Zr(SO$_{4}$)$_{2}$ (Pnma)
functional: G0W0 with spin-orbit coupling
calculated band gap: 6.7 eV

Si$_{2}$Se (Cmcm)
functional: DD-r2SCANH with spin-orbit coupling
calculated band gap: 0.7 eV